Calculated properties

* zinc-blende indium phosphide [F-43m, No. 216], Au dopant on an In site (AuIn), charge -2: HSE Au-P bond length (4 nearest P atoms) 2.46 Å, harmonic gold–phosphorus stretch constant for the 4 closest phosphorus atoms 3.2 eV/Å²